- NiZrGeAs [P4/nmm, no. 129], cobalt at the nickel position, 1 out of 8: r²SCAN+rVV10 substitution energy 0.0 eV